Computed values

We ran ωB97M-V/C-PCM//B3LYP-D4 with no outer waters and a literature proton hydration energy on [La(C2H3O2)(H2O)8]²⁺(aq) ⇌ [La(C2H3O2)(OH)(H2O)7]⁺(aq) + H⁺(aq) (ligand, in any protonation state: acetate) (remark: the same calculation in ωB97M-V/SMD missed its lab check) and found that its negative base-10 logarithm of the acid dissociation constant at 25 °C is 8.5.
When [Au(C2H3N3)(H2O)3]³⁺(aq) ⇌ [Au(C2H3N3)(OH)(H2O)2]²⁺(aq) + H⁺(aq) (ligand, in any protonation state: 1,2,4-triazole) is calculated with ωB97M-V/SMD//B3LYP-D4 with 12 explicit outer waters plus a DLPNO-CCSD(T) correction found without them (remark: the same calculation in ωB97M-V/SMD missed its lab check; the method's mean absolute error on like measurements is 1.9 log units), the negative base-10 logarithm of the acid dissociation constant at 25 °C is -4.3.
We ran ωB97M-V/SMD//B3LYP-D4 with 12 explicit outer waters on the aqueous speciation reaction [Mn(C6H6O7)(H2O)3] + H2O = [Mn(C6H5O7)(H2O)4]^- + H^+ (ligand, in any protonation state: citrate) (remark: this method missed its lab check; the method's mean absolute error on like measurements is 1.6 log units) and found that its negative base-10 logarithm of the acid dissociation constant at 25 °C is 2.6 and its standard Gibbs free energy of reaction at 25 °C is 14.8 kJ/mol.
We ran LC-ωPBE-D3(BJ)/SMD//B3LYP-D4 with no outer waters and a literature proton hydration energy on the aqueous equilibrium [Sn(C2H4NO2)(OH)3(H2O)] ⇌ [Sn(C2H4NO2)(OH)4]⁻ + H⁺ (ligand, in any protonation state: glycinate) (remark: the same calculation in ωB97M-V/SMD missed its lab check; the method's mean absolute error on like measurements is 4.1 log units) and found that its negative base-10 logarithm of the acid dissociation constant at 25 °C is 6.3.
When the reaction [Ge(C2H3O2)(C2H4O2)(OH)3](aq) ⇌ [Ge(C2H3O2)2(OH)3]⁻(aq) + H⁺(aq) (ligand, in any protonation state: acetate) is calculated with ωB97M-V/SMD//B3LYP-D4 with 12 explicit outer waters (remark: this method missed its lab check; the method's mean absolute error on like measurements is 1.6 log units), the negative base-10 logarithm of the acid dissociation constant at 25 °C is 0.6 and the standard Gibbs free energy of reaction at 25 °C is 3.6 kJ/mol.
We ran PBE0-D3(BJ)/SMD//B3LYP-D4 with 12 explicit outer waters on [Ti(C6H5O2)(OH)(H2O)4]²⁺(aq) ⇌ [Ti(C6H4O2)(OH)(H2O)4]⁺(aq) + H⁺(aq) (ligand, in any protonation state: catecholate) (remark: the same calculation in ωB97M-V/SMD missed its lab check; the method's mean absolute error on like measurements is 2.2 log units) and found that its negative base-10 logarithm of the acid dissociation constant at 25 °C is 1.9.
When [Bi(C2O4)(H2O)6]⁺(aq) ⇌ [Bi(C2O4)(OH)(H2O)3](aq) + 2 H2O + H⁺(aq) (ligand, in any protonation state: oxalate) is calculated with ωB97M-V/C-PCM//B3LYP-D4 with no outer waters and a literature proton hydration energy (remark: the same calculation in ωB97M-V/SMD missed its lab check), the negative base-10 logarithm of the acid dissociation constant at 25 °C is -3.1.
When the dissociation of aqueous [Sn(C6H6O7)(OH)2(H2O)2] into [Sn(C6H5O7)(OH)2(H2O)]⁻, H⁺ and H2O (ligand, in any protonation state: citrate) is calculated with ωB97M-V/C-PCM//B3LYP-D4 with no outer waters and a literature proton hydration energy (remark: the same calculation in ωB97M-V/SMD missed its lab check), the negative base-10 logarithm of the acid dissociation constant at 25 °C is -5.4.